Computed values

## HfS2Se (space group P-1)
derived from a calculation of effective masses (r2SCAN on HSE06+D3's structure, without spin-orbit coupling) results
electron mass in the lightest direction within the layers in r2SCAN: 0.08 mₑ
ratio of the heaviest to the lightest electron mass within the layers in r2SCAN: 149.7

## Cd2I7La (space group C2/m)
derived from a calculation of effective masses (r2SCAN on HSE06+D3's structure, without spin-orbit coupling) results
electron mass in the lightest direction within the layers in r2SCAN: 0.70 mₑ
ratio of the heaviest to the lightest electron mass within the layers in r2SCAN: 9.0